SrTlSBr (R3m, No. 160) | r2SCAN+rVV10 | ab-plane hole mass 1.3 m₀ | effective hole mass along the crystallographic c axis 0.45 m₀
KLaS2 (R-3m) | r2SCAN+rVV10 | elastic constant C11 88.8 GPa | elastic constant C12 26.8 GPa | elastic constant C13 24.9 GPa | elastic constant C33 58.3 GPa | elastic constant C44 25.4 GPa | elastic constant C14 8.1 GPa
Ga3V2Ti3 (Immm, No. 71) | r²SCAN | principal EFG component V_zz at the V site 2.26 ×10²¹ V/m² | η_Q(V) 0.91 | V quadrupolar coupling magnitude 2.84 MHz | V NQR frequency ν_NQR (highest line) 0.555 MHz
Sc5Gd3O12 (Ia-3d, No. 230), gadolinium-155 Mössbauer spectra | r²SCAN | Gd IS (vs. SmPd3 source) 0.60 mm/s | gadolinium nuclear quadrupole coupling e²Qq 3.65 mm/s | principal EFG component V_zz at the Gd site 8.30 ×10²¹ V/m² | η_Q(Gd) 0.07
Al4Pt3MnY2 (P-4m2, No. 115) | r²SCAN (remark: metallic, and in good metals electrons carry most of the heat) | Pugh ratio (K/G) 3.30 | longitudinal sound velocity v_L 4.51 km s⁻¹ | transverse elastic wave velocity v_t 2.10 km s⁻¹ | v_m 2.36 km s⁻¹ | T_Debye 266 K | minimum lattice thermal conductivity κ_min 0.70 W/(m K)
PdNi2F6 (P-31m, No. 162) | r2SCAN+U | net spin moment 0.22 μB/atom
Na2CoN4O12 (P21/c, No. 14) | r2SCAN+U | number of 3d electrons per cobalt atom in filled states 7.2 | occupied Co 3d band center relative to the valence band maximum -2.30 eV | number of 2p electrons per nitrogen atom in filled states 1.8 | occupied N 2p band center relative to the valence band maximum -7.91 eV | number of 2p electrons per oxygen atom in filled states 4.5 | occupied O 2p band center relative to the valence band maximum -3.38 eV
C9H14AgN3O5 (P-1, No. 2) | r2SCAN+rVV10 | ∂E_g/∂p -188 meV/GPa | theoretical slope of E_g versus the natural logarithm of volume 3.06 eV | theoretical derivative of the smallest direct gap with respect to ln V 3.19 eV | hydrostatic bulk modulus 16.3 GPa
SnK4Te2Se2 (Pnma, No. 62) | r2SCAN+rVV10 | principal EFG component V_zz at the Sn site -6.93 ×10²¹ V/m² | η_Q(Sn) 0.59 | principal EFG component V_zz at the Se site 35.2 ×10²¹ V/m² | η_Q(Se) 0.10
UThO4 (R-3m, No. 166) | HSE06 | theoretical minimum direct energy gap 2.60 eV
RhGeO4 (I41md, No. 109) | r²SCAN | NN Ge–O separation 1.87 angstrom | NN Rh–O separation 1.93 angstrom
Ac2AgCsF8 (P2/m, No. 10) | r²SCAN | theoretical smallest direct gap including spin–orbit coupling (SOC) 3.66 eV
Ga2Ir2Ca (I4/mmm, No. 139) | r²SCAN | bare Drude plasma energy 4.74 eV | lowest principal unscreened plasma frequency 4.41 eV | energy of the lowest plasmon mode 14.19 eV | solar absorptivity of the opaque material 41 % | T_vis of a 10 nm film 20 % | spectral extent of optical hyperbolicity 0.00 eV
Zn2Ir4FeZr (P4/mmm, No. 123) | r²SCAN | NN Fe–Ir separation 2.61 angstrom | NN Ir–Zn separation 2.61 angstrom | NN Zr–Ir separation 2.72 angstrom
Ra3Tl2O5Cl2 (I4/mmm, No. 139) | r²SCAN | atomic volume 21.1 Å³/atom
Sn2Ga3IrSc3 (P-62m, No. 189) | r²SCAN | avg. Im ε_inter for λ from 800 to 2500 nm 14
ScYCa2 (P4mm, No. 99) | r²SCAN | atomic volume 35.4 Å³/atom
Y3La3CaSe8 (R-3m, No. 166) | r2SCAN+rVV10 | average QTAIM atomic volume of Ca 13.4 Å^3 | average QTAIM atomic volume of La 23.1 Å^3 | average QTAIM atomic volume of Y 15.8 Å^3 | average QTAIM atomic volume of Se 34.7 Å^3
SnIrCa (P4/nmm, No. 129) | r²SCAN | absorptive part of the interband relative permittivity at 3 eV 12 | absorptive part of the interband relative permittivity at 5 eV 6.9
ZnMgO2 (P3m1, No. 156) | r²SCAN | principal EFG component V_zz at the Mg site 1.71 ×10²¹ V/m² | η_Q(Mg) 0.00 | Mg quadrupolar coupling magnitude 8.21 MHz | Mg NQR frequency ν_NQR (highest line) 2.46 MHz | principal EFG component V_zz at the Zn site -8.23 ×10²¹ V/m² | η_Q(Zn) 0.00
CuGaSnS4 (I-4) | r²SCAN | occupied Sn 5s band center relative to the valence band maximum -8.62 eV | number of 5p electrons per tin atom in filled states 1.9 | number of 3p electrons per sulfur atom in filled states 4.6 | occupied S 3p band center relative to the valence band maximum -3.25 eV
BiMg (P212121, No. 19) | r2SCAN+rVV10 | NN Mg–Bi separation 2.92 angstrom
CrSrLiF6 (P312, No. 149) | r2SCAN+U | mean atomic spin moment of chromium including its induced spin density 3 μ_B
In2BaSe4 (I422, No. 97) | r2SCAN+rVV10 shifted to the HSE06 gap | ordinary-ray index of refraction at a wavelength of 589 nm 2.55 | n_c(589 nm) 2.79
Au2SrF8 (I422, No. 97) | r2SCAN shifted to the HSE06 gap | RI (long-wavelength limit) 1.60 | ion-clamped dielectric constant 2.57 | real part of the complex refractive index at 589 nm 1.62 | long-wavelength birefringence 0.097 | birefringence at 589 nm 0.105 | Abbe number (ν_d) 44
Ba5Si3F (I4/mcm, No. 140) | r²SCAN | atomic volume 33.1 Å³/atom
Sn2Ag2ScLa (P3m1, No. 156) | r²SCAN | 5d-projected local density of states at the Fermi level per eV per lanthanum atom 0.30 | 4f-projected local density of states at the Fermi level per eV per lanthanum atom 0.023 | 3d-projected local density of states at the Fermi level per eV per scandium atom 0.43 | 4d-projected local density of states at the Fermi level per eV per silver atom 0.031 | 5s-projected local density of states at the Fermi level per eV per tin atom 0.005 | 5p-projected local density of states at the Fermi level per eV per tin atom 0.088
GaNb2B (P63/mmc, No. 194) | r²SCAN | absorptive part of the interband relative permittivity at 3 eV 19 | absorptive part of the interband relative permittivity at 5 eV 11
IrCo2Ti3 (P4/mmm, No. 123) | r²SCAN | principal EFG component V_zz at the Co site 1.78 ×10²¹ V/m² | η_Q(Co) 0.00 | Co quadrupolar coupling magnitude 18.1 MHz | Co NQR frequency ν_NQR (highest line) 3.87 MHz
Sn3O4 (P21/c, No. 14), tin-119 Mössbauer spectra | r2SCAN+rVV10 | ⟨δ⟩ relative to CaSnO3 or SnO2 1.76 mm/s
MgZrNi (Cmcm) | r²SCAN (remark: metallic, and in good metals electrons carry most of the heat) | Pugh ratio (K/G) 1.89 | longitudinal sound velocity v_L 5.03 km s⁻¹ | transverse elastic wave velocity v_t 2.80 km s⁻¹ | v_m 3.12 km s⁻¹ | T_Debye 351 K | minimum lattice thermal conductivity κ_min 0.85 W/(m K)
GaAg3Ca3 (C2/m, No. 12) | r²SCAN | average QTAIM atomic volume of Ca 16.0 Å^3 | average QTAIM atomic volume of Ag 34.5 Å^3 | average QTAIM atomic volume of Ga 24.4 Å^3